Task: estimate the r2SCAN meta-GGA result for Y₂O₃ (yttrium(III) oxide) (Pbcn, orthorhombic) (at p = 15 GPa).
Answer: a-axis lattice constant 8.077 Å, cell length b 5.617 Å, c-axis lattice parameter 5.731 Å, density ρ 5.768 g/cm^3, nearest-neighbor distance averaged over all atoms 2.183 Å and minimum first-shell distance around Y 2.182 Å
When Y2O3 (cubic, Ia-3) at ambient pressure is measured, the density is 5 g/cm³.

Q: What does GGA-PBEsol give for Mo₂PtW (P4/mmm, tetragonal)?
A: The a-axis lattice constant is 3.915 Å, the c-axis lattice parameter is 3.971 Å, the density ρ is 15.58 g/cm^3 and the nearest-neighbor distance averaged over all atoms is 2.768 Å.

Task: estimate the HSE06+D3 result for FGaS (R3m, rhombohedral).
Answer: a-axis lattice constant 3.640 Å, c-axis lattice parameter 15.23 Å, density ρ 3.442 g/cm^3 and nearest-neighbor distance averaged over all atoms 1.937 Å

Q: What does HSE06 hybrid DFT give for Ba3Sc4O9 (R-3m)?
A: The a-axis lattice constant is 5.779 Å, the c-axis lattice parameter is 23.80 Å, the density ρ is 5.325 g/cm^3, the nearest-neighbor distance averaged over all atoms is 2.189 Å and the mean Ba–neighbor distance (9 nearest neighbors) is 2.890 Å.